Computed values

trigonal Sc2Ge3Br12 (space group No. 147)
functional: r²SCAN+rVV10
net moment: 0.00 μB per atom

monoclinic HfGe7O16 (space group No. 3)
functional: HSE06
net moment: 0.00 μB per atom

orthorhombic dimanganese arsenide (Mn2As) (space group No. 62)
functional: r2SCAN
remark: the magnetic order is undecided
net moment: 0.31 μB per atom

Ag2HgSiTe4 (space group P-42m)
functional: r²SCAN+rVV10
net moment: 0.00 μB per atom

ScMnP (space group Pnma)
functional: r2SCAN
net moment: 0.99 μB per atom

rhombohedral Sb7Te (space group No. 160)
functional: r²SCAN+D4
net moment: 0.00 μB per atom

double perovskite Sr2SmNbO6
functional: r2SCAN
remark: 4f moments left out
net moment: 0.00 μB per atom

ilmenite-type calcium metaplumbate
functional: r2SCAN
net moment: 0.00 μB per atom

monoclinic NbNi2Pd (space group No. 11)
functional: r2SCAN
net moment: 0.00 μB per atom

Ga2Cr7Te16 (space group R-3m)
functional: r²SCAN+rVV10
net moment: 0.00 μB per atom

Al16O23 (space group P1)
functional: r²SCAN+rVV10
net moment: 0.00 μB per atom

YVRu2 (space group P4/mmm)
functional: r2SCAN
remark: the magnetic order is undecided
net moment: 0.06 μB per atom

hexagonal Sr2CuSiH (space group No. 194)
functional: r²SCAN+rVV10
net moment: 0.00 μB per atom

Zn2SiS4 (space group I-42m)
functional: HSE06
net moment: 0.00 μB per atom

KCa14B5N15 (space group P4/m)
functional: r2SCAN
remark: the magnetic order is undecided
net moment: 0.03 μB per atom

CsRbCd2Cl6 (space group Pmn21)
functional: r²SCAN+rVV10
net moment: 0.00 μB per atom

orthorhombic PbTiSnO6 (space group No. 29)
functional: r²SCAN+rVV10
net moment: 0.00 μB per atom

TiPd (space group Pnma)
functional: r2SCAN
net moment: 0.00 μB per atom

cubic LiRhAl2 (space group No. 225)
functional: LDA
net moment: 0.00 μB per atom

C15 LaOs2
functional: r²SCAN+rVV10
net moment: 0.00 μB per atom

monoclinic CaMg15SnSi7O32 (space group No. 8)
functional: r²SCAN0
net moment: 0.00 μB per atom

orthorhombic SrCoAl4 (space group No. 51)
functional: r2SCAN
net moment: 0.00 μB per atom

hexagonal NaCuTe (space group No. 194)
functional: r²SCAN+rVV10
net moment: 0.00 μB per atom

tetragonal NaSrRu3As3 (space group No. 129)
functional: r²SCAN+rVV10
net moment: 0.00 μB per atom

cubic BST50 (BaSrTi2O6) (space group No. 225)
functional: r2SCAN
net moment: 0.00 μB per atom

monoclinic LiAgAu2Ti2O6 (space group No. 5)
functional: r2SCAN
net moment: 0.00 μB per atom

trigonal Li18CaMg2Hf6Zr6N24 (space group No. 164)
functional: r2SCAN
net moment: 0.00 μB per atom

hexagonal Ta2PtC (space group No. 194)
functional: r2SCAN
net moment: 0.00 μB per atom

tI32-BaGe3
functional: r²SCAN+rVV10
net moment: 0.00 μB per atom

orthorhombic TiSn2O6 (space group No. 60)
functional: r²SCAN+rVV10
net moment: 0.00 μB per atom

tetragonal Hg3CdZn4Se8 (space group No. 81)
functional: r²SCAN+rVV10
net moment: 0.00 μB per atom

tetragonal Al2MoO6 (space group No. 136)
functional: r2SCAN
net moment: 0.00 μB per atom